DFT results

LDA + Landauer transport predicts that the Σ25 (430)[001] symmetric tilt grain boundary in CsCl-type RuAl (remark: the same calculation in r2SCAN missed its lab check on pure metals' clean boundaries; may depend on the cell's size; its magnetic state is unsure) has a RA_↑ of 1.61 fΩ m² and a RA_↓ of 1.61 fΩ m². PBEsol + Landauer transport predicts that manganese at a Σ5 coincidence-site-lattice symmetric tilt boundary in fcc Cu, (310) plane and [001] tilt axis (substituted for Cu, areal solute concentration 2.47 atoms/nm²) (remark: the same calculation in r2SCAN missed its lab check on pure metals' clean boundaries; the functionals differ widely on the added resistance; what a magnetic solute adds depends strongly on the functional; may not be converged) has a RA_↑ of 0.312 fΩ m² and a RA_↓ of 0.555 fΩ m². r²SCAN + Landauer transport predicts that Mn at the Σ5 (310)[001] symmetric tilt grain boundary in fcc Rh (substituting for Rh, 1.09 solute atoms per nm²) (remark: this method missed its lab check on pure metals' clean boundaries; what a magnetic solute adds depends strongly on the functional; may not be converged) has a RA_↑ of 1.05 fΩ m² and a RA_↓ of 1.03 fΩ m². PBEsol + Landauer transport predicts that Mn at the Σ7 (21-30)[0001] symmetric tilt grain boundary in hcp Ru (substituting for Ru, 3.28 solute atoms per nm²) (remark: the same calculation in r2SCAN missed its lab check on pure metals' clean boundaries; what a magnetic solute adds depends strongly on the functional; may not be converged) has a RA_↑ of 1.45 fΩ m² and a RA_↓ of 1.45 fΩ m². LDA + Landauer transport predicts that the bcc Mo(001) / 28.5 O atoms per nm² / bcc Mo(001) junction (listed from the bottom up, close-packed rows parallel) (remark: the same calculation in r2SCAN missed its lab check on sharp joins of pure metals; an idealized interface; its magnetic state is unsure; a lower structure may exist) has a RA_↑ of 13.7 fΩ m² and a RA_↓ of 13.7 fΩ m². LDA + Landauer transport gives the (110) twin boundary in B20 CoSi (remark: the same calculation in r2SCAN missed its lab check on pure metals' clean boundaries; a lower structure may exist; sensitive to the cell, as the crystal has few channels; may not be converged; its magnetic state is unsure) a RA_↑ of 34.3 fΩ m² and a RA_↓ of 46.6 fΩ m².